trimethylsilylated α-cristobalite SiO2(101) (2.4 OSiMe3/nm², 2.4 OH/nm²), band of the antisymmetric Si-C stretch of CH3 bonded to Si (mixed with the rock of CH3 bonded to Si; one mode per cell) at the reacting site after the step O-H* + SiMe3(NMe2) → O-SiMe3* + HNMe2, simulation cell of 1.6 nm² / r2SCAN+rVV10 (remark: one of several forms of this termination; the product may have lower forms) / average length of the bonds undergoing the stretching vibration 1.864 Å / interatomic force constant along the bond axis, from the Cartesian Hessian 14.9 eV/Å² / contrib. of named motion to band 47 %
β-Si3N4(0001) with NH2 and NH coverages of 6.0 and 6.0 nm⁻², band of the N-H stretch of hydrogen-bonded NH bonded to two B and Si (one mode per cell) at the reacting site after the step N-H* + B2H6 → N-B2H5* + H2, simulation cell of 1.5 nm² / r2SCAN+rVV10 (remark: the product may have lower forms) / average length of the bonds undergoing the stretching vibration 1.033 Å / interatomic force constant along the bond axis, from the Cartesian Hessian 32.6 eV/Å² / d_HB(H···N) 1.84 Å
otherwise H-covered Si(110), band of the Si-H stretch of SiH3 bonded to Si (the lower in wavenumber of 2 such; 2 modes per cell) at the reacting site after the step SiH3CH3(g) → SiH3* + CH3* (at two bonded surface atoms (bare Si and bare Si)), 1.3 nm² cell / r2SCAN+rVV10 (remark: the product may have lower forms) / average length of the bonds undergoing the stretching vibration 1.487 Å / interatomic force constant along the bond axis, from the Cartesian Hessian 16.4 eV/Å²